Compound & Symmetry & Case & Theory & Remark & Ionization energy [eV] \\
\hline
Ga2Al3AsSb4 & Cm & (010) surface, 4.3 Å film & rMS-RPBEl & - & 5.13 \\
Na4CdAs2 & R-3m & (11-20) surface, 10.2 Å film & HISS & - & 4.07 \\
Cs2CeI6 & Fm-3m, #225 & (1 1 1) surface plane, 20.3 Å thin film & SCAN+rVV10 & - & 6.01 \\
ordered In0.5Al0.5S & C2, #5 & (1 0 0) surface plane, 10.0 Å thin film & HSEsol & - & 5.05 \\
CoBr2 & P-3m1 & sheet, 4 layers & r2SCAN+rVV10 & - & 6.64 \\
Fe5O8 & C2/m, #12 & (1 0 0) surface plane, 14.3 Å thin film & DFT-HSE06 & doubtful: the run may have ended in a false, metastable or unconverged electronic or spin state & 5.00 \\
MgCd2S3 & P-3m1, #164 & (10-10) surface plane, 13.1 Å thin film & DFT-PBEsol & - & 6.29 \\
In2S2Se & R-3m & sheet, 2 layers & rVV10 & doubtful: the cells may differ in a second way, such as a distortion that only some of them made, so their differences needn't come from the stated change & 6.45 \\